At the HSE06-D3(BJ)//r2SCAN+rVV10 level, the reaction Ru(PhEt)(Et-chd·H)* + H2 → Ru(Et-chd·H)(H2)* + PhEt (with further changes of bonds) on a-Al2O3 surface terminated by OH (7.2 nm⁻²), with Ru(PhEt)(Et-chd) anchored through Ru to the O of a surface O-H group whose H has moved to the Et-chd ligand (1.11 nm² cell) (remark: not checked against measurements; a higher saddle may lie on the way; a lower path may exist; one patch of a glass that a learned potential made; the slab has a lower form) shows an energy barrier with respect to the adsorbed state of 0.23 eV and a TS energy relative to separated reactants of 0.10 eV.

According to ωB97M-V//r2SCAN+rVV10, the reaction N-H* + SiH3(NiPr2) → N-SiH3* + HNiPr2 (first ligand exchange) on AlN(10-10) fully covered by NH2 on the top Al sites and H on the top N sites, one per site (0.93 nm² cell) (remark: r2SCAN+rVV10 missed its lab check on barriers; a higher saddle may lie on the way) has an activation energy with respect to the adsorbed reactant of 1.02 eV, a transition state energy with respect to the isolated reactants of 0.41 eV, a reverse reaction barrier relative to the adsorbed product state of 1.01 eV and an Ea,overall incl. desorption (largest energy increase from any state to a later one) of 1.02 eV.

According to r2SCAN+rVV10, the etch step (*Si)3SiH + Cl2(g) → (*Si)3SiCl + HCl(g) (Cl2 replacing H) on Si(111) capped by a monolayer of H, one on each topmost Si (1.15 nm² cell) (remark: this method missed its lab check on barriers; a lower path may exist) has a reaction barrier with respect to the adsorbed reactant of 0.38 eV, a TS energy relative to separated reactants of 0.15 eV, an activation energy of the reverse reaction, measured from the adsorbed products of 3.04 eV and an Ea,overall (largest rise from any state to a later one, incl. desorption) of 0.38 eV.

According to r2SCAN+rVV10, the reaction Hhfac → hfac* + H* (by O-H scission; Hhfac = hexafluoroacetylacetone (enol)) on bare Cu(111) slab (0.88 nm² cell) (remark: this method missed its lab check on barriers) has an energy barrier with respect to the adsorbed state of 0.84 eV and a TS energy relative to separated reactants of 0.01 eV.

According to r2SCAN+rVV10, the etch step ClF3(g) → Cl (on 1 Co and 1 Si) + 3 F (each on 1 Si) (ClF3 breaking its Cl-F bond) on pristine CoSi2(111) with its top three atomic layers stacked Si/Co/Si (1.10 nm² cell) (remark: not checked against measurements; no saddle was found) has a ΔE‡ relative to the initial state of 0.00 eV.

According to RPBE//r2SCAN+rVV10, the reaction H2(g) + Cl* → H* + HCl(g) (exchange with a surface group; the two bonds swap partners) at a surface Ge atom next to Ge on Cl-covered Si(001)-2×1 (2.36 nm² cell) (remark: not checked against measurements) has an activation energy with respect to the adsorbed reactant of 2.19 eV, a transition state energy with respect to the isolated reactants of 2.20 eV and a reverse reaction barrier relative to the adsorbed product state of 1.90 eV.

According to rev-vdW-DF2//r2SCAN+rVV10, the reaction O-H* + SiMe3(NMe2) → O-SiMe2(NMe2)* + CH4 (first ligand exchange) on α-cristobalite SiO2(101) with single silanols (one OH per surface Si) at 4.9 per nm² (1.63 nm² cell) (remark: r2SCAN+rVV10 missed its lab check on barriers; a higher saddle may lie on the way) has an activation energy with respect to the adsorbed reactant of 1.94 eV, a transition state energy with respect to the isolated reactants of 1.02 eV and a reverse reaction barrier relative to the adsorbed product state of 2.82 eV.

According to rev-vdW-DF2//r2SCAN+rVV10, the reaction NH2* + H* → NH3(g) (recombinative desorption) at two neighbouring top atoms (Ga-NH2 and Ga-H) on otherwise H-terminated GaN(0001) with one Mg atom substituted at the nearest equivalent top-layer site not bonded to the reaction site (H on three top atoms in four, 1.05 nm² cell) (remark: r2SCAN+rVV10 missed its lab check on barriers; the surface rearranged as it relaxed) has a forward activation energy of 0.45 eV, a reverse reaction barrier relative to the adsorbed product state of 1.24 eV and an Ea,overall incl. desorption (largest energy increase from any state to a later one) of 1.28 eV.